Calculated properties

A tellurium-on-carbon substitution in zinc-blende SiC (q = +2, defect density 1×10²⁰ cm⁻³, without phonon-carrier scattering) was studied in PBEsol (partly with r2SCAN force constants) + T-matrix and Boltzmann transport (remark: the same calculation in r2SCAN missed its lab check on dopants that give free carriers; the defect's scattering is probably a little low; may not be converged in the phonon mesh), where its lattice thermal conductivity at 300 K (with only the defect's force-constant change) equals 291 W/(m K).